Simulation summary

[ωB97M-V//ωB97X-D3(BJ)] electron-impact fragmentation of SiHBrI2 gas into the cation SiBrI2⁺ and the atomic anion H⁻ (remark: not checked against measurements): thermochemical threshold at 0 K = 10.16 eV
[CCSD(T)//ωB97X-D3(BJ)] the gas-phase dissociative electron attachment e⁻ + Cu(N2) → Cu⁻ + N2 (remark: not checked against measurements): thermochemical threshold at 0 K = -1.22 eV
[B2GP-PLYP-D3(BJ)//ωB97X-D3(BJ)] the gas-phase dissociative electron attachment e⁻ + SnMe3Br → SnMe2Br + CH3⁻ (remark: not checked against measurements): thermochemical threshold at 0 K = 2.90 eV
[B2GP-PLYP-D3(BJ)//ωB97X-D3(BJ)] gas-phase ion-pair formation e⁻ + AlMe2(hfac) → AlMe(hfac)⁺ + CH3⁻ + e⁻, hfac: hexafluoroacetylacetonato (remark: not checked against measurements): thermochemical threshold at 0 K = 9.53 eV